InAlO3 (space group P63/mmc) by the study of doping limits (r2SCAN, against HSE06's band edges) -> n-type doping limit below the conduction-band bottom -0.65 eV, p-type doping limit above the valence-band top 0.77 eV, lower doping limit -0.65 eV
CsDySiS4 (space group P212121) by the study of doping limits (r2SCAN, against HSE06's band edges) -> n-type doping limit below the conduction-band bottom 0.63 eV
RbGe3As3 (space group Pnma) by the study of doping limits (r2SCAN, against HSE06's band edges) -> n-type doping limit below the conduction-band bottom 0.55 eV, p-type doping limit above the valence-band top 0.46 eV, higher doping limit 0.55 eV
Bi12GeO20 (space group I23) by the study of doping limits (r2SCAN, against HSE06's band edges) -> n-type doping limit below the conduction-band bottom 0.62 eV, p-type doping limit above the valence-band top 1.22 eV
PbSb2Te4 (space group R-3m) by the study of doping limits (r2SCAN+rVV10, against HSE06's band edges) -> n-type doping limit below the conduction-band bottom 0.38 eV, p-type doping limit above the valence-band top -0.08 eV, higher doping limit 0.38 eV
Gd2S3-type Y2O3 (space group Pnma) by the study of doping limits (r2SCAN, against HSE06's band edges) -> n-type doping limit below the conduction-band bottom -0.76 eV, p-type doping limit above the valence-band top 0.96 eV
As2Se3 (space group P21/c) by the study of doping limits (r2SCAN+rVV10, against HSE06's band edges) -> n-type doping limit below the conduction-band bottom 0.23 eV, p-type doping limit above the valence-band top -0.08 eV, higher doping limit 0.23 eV
YAlSe3 (space group Pm) by the study of doping limits (r2SCAN+rVV10, against HSE06's band edges) -> n-type doping limit below the conduction-band bottom -0.238 eV, p-type doping limit above the valence-band top 0.41 eV